Hf2NiP (space group P21/m), (001) surface, ending in Hf over P by DFT (r2SCAN) => vacuum work function 2.8 eV
Ba<sub>2</sub>Nb<sub>15</sub>O<sub>32</sub> (barium niobium oxide) (space group R-3, No. 148), (10-11) face, terminated by a half layer of O, with Nb beneath by DFT (r2SCAN) => vacuum work function 4.7 eV
(101)-oriented D022 Pd<sub>3</sub>Nb surface (space group I4/mmm, No. 139), Pd-terminated, with Pd and Nb beneath by DFT (r2SCAN) => vacuum work function 4.5 eV
BaV<sub>8</sub>O<sub>16</sub> (barium vanadium oxide) (space group P-1, No. 2), (001) face, terminated by 2 O, with 2 V beneath by DFT (r2SCAN) => vacuum work function 4.6 eV
TmMn<sub>12</sub> intermetallic (space group I-4m2, No. 119), (110) face, terminated by 2 Mn, with 2 Mn and 2 Mn beneath by DFT (r2SCAN) => vacuum work function 4.1 eV
CaAu4Al8Si (space group P4mm), (103) surface, ending in half a plane of Al over Al, Al and Si by DFT (r2SCAN) => vacuum work function 4.3 eV
Bi<sub>2</sub>CuSnS<sub>5</sub> (bismuth copper tin sulfide) (space group Cmc2<sub>1</sub>, No. 36), (001) face, S-terminated, with CuSn beneath by DFT (r2SCAN) => vacuum work function 5.4 eV
(001)-oriented InCu<sub>2</sub>SeS<sub>2</sub> surface (space group Cc, No. 9), terminated by 2 Cu, with In beneath by DFT (r2SCAN) => vacuum work function 5.0 eV
CaNi<sub>2</sub>Al<sub>8</sub> intermetallic (space group Pbam, No. 55), (100) face, Al-terminated, with CaNiAl<sub>3</sub> beneath by DFT (r2SCAN) => vacuum work function 3.9 eV
ScMg<sub>2</sub>Ag intermetallic (space group F-43m, No. 216), (100) face, ScMg-terminated, with MgAg beneath by DFT (r2SCAN) => vacuum work function 3.4 eV
(10-11)-oriented ordered Hf<sub>0.5</sub>Zr<sub>0.5</sub>N surface (space group R-3m, No. 166), terminated by a half layer of N, with Hf beneath by DFT (r2SCAN) => vacuum work function 3.6 eV
Nb<sub>3</sub>GaC (niobium gallium carbide) (space group Cmcm, No. 63), (010) face, Ga-terminated, with 2 Nb beneath by DFT (r2SCAN) => vacuum work function 4.6 eV